Calculated properties

formula; space group; case; theory; remark; result
TaSn₂S₆; R-3, rhombohedral; -; PET-OMAD-S (machine-learned potential); doubtful: it includes the strain energy of another functional's geometry; enthalpy of formation -0.6 eV per atom
BaLuCuAlO₅; P4mm, tetragonal; lattice fixed to that of BaLuCuFeO₅; MVS; -; density of states N(E) averaged over approximately EF ± 0.2 eV 0.086 states/eV per atom
Si₄H₈N₂S₂; C2/c, monoclinic; -; rVV10; without LO-TO splitting; highest Γ-point phonon frequency 2201 cm-1
Li₂MgZnN₂; R3m, rhombohedral; -; PBEsol+SOC; -; computed bandgap 1.4 eV
Sc₃GaAl₄N₈; Cm, monoclinic; under biaxial strain of -1% in the (010) plane; GGA-PBEsol; -; V/N 12 Å³ per atom
TiMoReSe6; Cm; -; r2SCAN+rVV10; -; enthalpy of formation -0.8 eV per atom
Ca₃Cu₃Ga₆Sn₂Si; C2, monoclinic; -; PET-OMat-S (machine-learned potential); -; V/N 20 Å³ per atom
SrTi₃O₇; P2₁/m, monoclinic; -1% uniaxial strain parallel to [100]; r²SCAN; -; "directional harmonic mean hole mass ⟨1/mh*⟩⁻¹ 2.268 m₀; strain energy per atom 0.750 meV/atom; applied uniaxial stress (σ > 0 for tension) -1.753 GPa"
SnGe3Pb10; R3m; -; GGA-PBEsol; -; enthalpy of formation 0.3 eV per atom
EuAgAl₃; I4mm, tetragonal; -; r²SCAN; -; "transverse sound velocity vt of the polycrystalline aggregate 2.684 km s⁻¹; Debye temperature from elastic constants 322.6 K"
GeBi₂Te₄; R-3m, rhombohedral; -; DFT-LDA; -; directional harmonic mean hole mass ⟨1/mh*⟩⁻¹ 0.166 m₀
Pb₄ZnSeTe₄; I4/mmm, tetragonal; -; DFT-LDA; -; effective mass of electrons 0.23 m₀
BaHfP₂; P4/nmm, tetragonal; lattice fixed to that of BaTiP₂; GGA-PBEsol; -; density of states N(E) averaged over approximately EF ± 0.2 eV 0.074 states/eV per atom
Al₆Te₂Se₃S; P3m1, trigonal; under biaxial strain of -2% in the (0001) plane; HSEsol; -; computed bandgap 1.2 eV
In₃BN₂P₂; P3m1, trigonal; -; vdW-DF2; -; V/N 19 Å³ per atom
AlPSiS; P3m1, trigonal; -; LDA+SOC; -; computed bandgap 1.1 eV
MnCoZn₂; I4/mmm, tetragonal; under 3 GPa pressure; r²SCAN; -; "unit cell dimension a 3.624 angstrom; c-axis length 7.604 angstrom; volumetric mass density 8.136 g cm⁻³; mean nearest-neighbor separation 2.562 angstrom"
PdCrSe₄; P2/m, monoclinic; AFM stacking of FM (001) layers; mBEEF; -; net magnetic moment μ 0.0 Bohr magnetons per atom
SrPbSnO₄; Cmcm, orthorhombic; -; vdW-DF2; doubtful: it includes the strain energy of another functional's geometry; enthalpy of formation -2.0 eV per atom
LaInHgS3; Cmcm; +1% uniaxial strain along [100]; HSE; -; computed minimum direct band gap 1.538 eV
CsRb₃Gd₄S₈; R-3m, rhombohedral; -; HSE12; -; Debye temperature from elastic constants 260.3 K
Ta₂Ni₅Pd₅; Pmmm, orthorhombic; -2% uniaxial strain parallel to [010]; PET-OMat-S (machine-learned potential); -; "strain energy per atom 2.685 meV/atom; applied uniaxial stress (σ > 0 for tension) -3.071 GPa"
MgLa₂MoO₆; R-3, rhombohedral; -; WC; -; "density of states N(E) averaged over approximately EF ± 0.2 eV 0.450 states/eV per atom; spin polarisation in the vicinity of the Fermi level 100 %; largest single-site spin moment (m_max) 1.190 μB"
Mg₃BeN₂O; P4/mmm, tetragonal; -; GGA-PBEsol; -; "shear modulus (VRH average) 72.15 GPa; aggregate Young's modulus Y (VRH) 182.8 GPa; single-crystal elastic constant C11 284.5 GPa; single-crystal elastic constant C12 26.43 GPa; single-crystal elastic constant C13 59.65 GPa"
Hf₄N₃; R-3m, rhombohedral; under biaxial strain of -1.5% in the (0001) plane; GGA-PBEsol; -; "density of states N(E) averaged over approximately EF ± 0.2 eV 0.451 states/eV per atom; strain energy per atom 9.336 meV/atom; average in-plane normal stress (+ tensile, − compressive) -7.644 GPa"
Pt₂PdMn₃; P3m1, trigonal; -; rMS-RPBEl; not the ground state; net magnetic moment μ 2.1 Bohr magnetons per atom
Rh₆PdCu; C2/m, monoclinic; 83% unlike-species pairs, C2/m ordering; GGA-PBEsol; -; "density of states N(E) averaged over approximately EF ± 0.4 eV 1.336 states/eV per atom; energy difference ΔE with respect to the C2/m arrangement having 50% dissimilar-atom pairs -1.869 meV/atom"
BaCuPS₄; I-4, tetragonal; -; r2SCAN+D4; -; computed bandgap 2.5 eV
C₈H₆F₄; P-1, triclinic; -; PBE0; -; computed minimum direct band gap 5.764 eV
HfGeO₄; I4₁/a, tetragonal; applied [110]–[001] shear of +4.5%; HSE; -; "computed minimum direct band gap 6.365 eV; strain energy per atom 5.145 meV/atom; shear stress τ 3.812 GPa"
GaAl₃BAs₅; R3m, rhombohedral; 7% unlike-species pairs, R3m ordering; GFN1-xTB (tight binding); doubtful: it includes the strain energy of another functional's geometry; energy difference ΔE with respect to the R3m arrangement having 14% dissimilar-atom pairs -2.019 meV/atom
Hg₅S₂Te₃; I-4m2, tetragonal; -; r²SCAN; -; enthalpy of formation -0.2 eV per atom